Calculations on substitutional Nb at the Ir site 3.5 Å below the Si-terminated IrSi(011) surface (lattice parameters b < a < c) with BEEF-vdW on rescaled rev-vdW-DF2 geometries (remark: the same calculation in rev-vdW-DF2 missed its lab check on pure metals) yield a substitutional formation energy E_form (Nb supplied by solid niobium, Ir removed to solid iridium) of 0.79 eV.

With RPBE on rescaled rev-vdW-DF2 geometries, we obtain for H substituted for one N atom 0.8 Å below the N-terminated ε-TaN(10-11) surface (H in a side position in the vacancy, including vacancy formation) (remark: the same calculation in rev-vdW-DF2 missed its lab check on pure metals) a substitution energy (H taken from gaseous ½ H2, N returned to gaseous NH3 minus 3/2 H2) of 0.90 eV and an impurity segregation energy, E(this site) − E(same site type 4.8 Å deep) of -1.55 eV.

Calculations on a single Ni_Al defect 5.7 Å beneath the Al-terminated NiAl(100) surface with BEEF-vdW on rescaled rev-vdW-DF2 geometries (remark: the same calculation in rev-vdW-DF2 missed its lab check on pure metals; the clean slab may be magnetic) yield an E_sub (Ni replacing Al, vs. solid Al and FM solid Ni) of 1.07 eV.

Calculations on Ti on Ru's site in amorphous Ru50Zr50 (mean over sites) with r2SCAN (remark: not checked against measurements; a learned potential made the glass) yield a site-substitution energy against elemental bulk Ti and Ru of 0.50 eV.

With rev-vdW-DF2, we obtain for Mn-doped Ru(10-11) (one substitutional dopant, site 0.3 Å below the surface) (remark: this method missed its lab check on pure metals) an energy change on replacing one Ru with Mn (free-atom Mn and solid Ru references) of -4.06 eV and an impurity segregation energy, E(this site) − E(same site type 4.4 Å deep) of -0.18 eV.

Calculations on Zr substituting for one Ti atom at a depth of 0.8 Å in Si/Ti-terminated TiSi(210) (axes b < c < a) with r2SCAN+rVV10 on rescaled rev-vdW-DF2 geometries (remark: the same calculation in rev-vdW-DF2 missed its lab check on pure metals) yield a substitutional formation energy E_form (Zr supplied by solid zirconium, Ti removed to solid titanium) of -0.20 eV and an impurity segregation energy, E(this site) − E(same site type 5.1 Å deep) of -0.17 eV.

Calculations on TiN(100) with Zn in place of one Ti atom 2.2 Å below the surface with RPBE on rescaled rev-vdW-DF2 geometries (remark: the same calculation in rev-vdW-DF2 missed its lab check on pure metals) yield a substitutional formation energy E_form (Zn supplied by solid zinc, Ti removed to solid titanium) of 3.85 eV and an impurity segregation energy, E(this site) − E(same site type 4.2 Å deep) of -0.09 eV.

Calculations on substitutional gold on an tungsten site in a-Ru46W28N26 (averaged over the different sites) with PBEsol on r2SCAN geometries (remark: not checked against measurements; a learned potential made the glass; only 2 sites gave a value) yield a site-substitution energy against elemental bulk Au and W of 2.16 eV.